First-principles data

G0W0+BSE run on Ca3SbBr2Cl [P4/mmm] finished: index of refraction at 589 nm (excitons included) = 2.159
PBEsol run on Li2Ga2S3Se [C2], +6.75% shear strain between [001] and [010] finished: E(ε) − E(0) = 6.557 meV/atom, shearing stress = 1.528 GPa
r2SCAN run on Pb4CdSe2Te3 [R3m, #160] finished: hole effective mass (harmonic mean over directions) = 0.235 m₀
PBEsol run on Zr3Ru6Sn2Ge [Immm] finished: V/N = 16 Å³/atom
revTPSS run on In3AlP3Sb [Pmm2], +2% biaxial strain in the (100) plane finished: E(ε) − E(0) = 7.168 meV/atom, average in-plane stress (σ_xx + σ_yy)/2 (tensile > 0) = 2.293 GPa
r²SCANh run on NaCuC2 [P4/mmm, #123], +2% biaxial strain in the (110) plane, other dimensions held finished: theoretical electronic band gap = 1.9 eV
BEEF-vdW run on PtAu2Zn [Cmm2] finished: V/N = 17 Å³/atom
LDA run on Na2HgBr3Cl [Cm, #8] finished: theoretical electronic band gap = 1.7 eV
PBEsol run on HfNbAs [P4/nmm] (remark: without LO-TO splitting) finished: highest Γ-point phonon frequency = 284 cm⁻¹
BEEF-vdW run on 1T-niobium diselenide, +1.8% shear strain between [11-20] and [0001] finished: density of states N(E) averaged over approximately E_F ± 0.2 eV = 0.641 states/eV per atom, average Fermi velocity = 4.262 10⁵ m/s, E(ε) − E(0) = 0.154 meV/atom, shearing stress = 0.110 GPa
SOGGA run on Sc2CoAg [P4/mmm, #123] (remark: doubtful) finished: magnetic moment per atom = 0.1 μB per atom
PET-OMAD-S (machine-learned potential) run on ordered ZnSe0.625Te0.375 [P3m1, #156] finished: C44 = 21.47 GPa, VRH Poisson's ratio = 0.305, longitudinal acoustic velocity (polycrystalline average) = 4.033 km s⁻¹, transverse sound velocity v_t of the polycrystalline aggregate = 2.136 km s⁻¹, Debye characteristic temperature from elastic data = 244.8 K
HSE06 run on BaSrMn2Sn2Sb2 [Amm2] finished: density of states N(E) averaged over approximately E_F ± 0.4 eV = 0.300 states/eV per atom, DOS spin polarization near E_F = -10.46 %, largest local spin magnetic moment μ_spin = 4.536 μ_B, ΔE_mix vs. Cmcm BaMnSnSb and Cmcm SrMnSnSb = 2.668 meV/atom
PET-MAD-S 1.6 (machine-learned potential) run on TiTaSb [I4/mmm, #139] finished: V/N = 19 Å³/atom
PBEsol run on Ba2Zn3S5 [Cmmm, #65] finished: V/N = 24 Å³/atom
HSE12 run on RbCuSe [P63/mmc], on the lattice of KCuSe finished: theoretical electronic band gap = 1.9 eV
r2SCAN run on NiTe [R-3m], +2% uniaxial strain along [1-100], other dimensions held finished: density of states N(E) averaged over approximately E_F ± 0.2 eV = 0.677 states/eV per atom, average Fermi velocity = 5.046 10⁵ m/s
SevenNet-l3i5 (machine-learned potential) run on Pt2Ge [P63/mmc, #194], on the lattice of Ni2Ge (remark: without LO-TO splitting) finished: highest Γ-point phonon frequency = 319 cm⁻¹
B1WC run on Ba2PdSe [R-3m, #166] finished: theoretical electronic band gap = 1.4 eV
PBEsol run on NbAu2 [I4/mmm, #139] (remark: doubtful: the cell is unstable against strain in DFT) finished: C11 = 188.7 GPa, C12 = 229.8 GPa, C13 = 172.9 GPa, C33 = 283.3 GPa, C44 = 98.71 GPa
r2SCAN run on ordered Sc0.5Al0.5N [I41/amd, #141], -4.5% biaxial strain in the (110) plane, other dimensions held finished: E(ε) − E(0) = 89.18 meV/atom, average in-plane stress (σ_xx + σ_yy)/2 (tensile > 0) = -34.71 GPa
PBEsol run on ordered BaS0.2Se0.8 [Immm, #71] finished: hole effective mass (harmonic mean over directions) = 0.479 m₀, shear modulus (VRH average) = 23.36 GPa, modulus of elasticity (Hill average) = 58.98 GPa, VRH Poisson's ratio = 0.262, longitudinal acoustic velocity (polycrystalline average) = 3.811 km s⁻¹
r2SCAN run on Al5P4Sb [R3m] finished: density ρ = 2.854 g/cm3, average nearest-neighbor distance = 2.395 angstrom, unit cell dimension a = 3.965 angstrom, unit-cell parameter c = 48.78 angstrom, average nearest-neighbor distance at the 4-coordinate Al site = 2.435 angstrom
Stillinger-Weber (force field) run on Hg3Zn4Se7 [R3] finished: bulk modulus B_0 = 61 GPa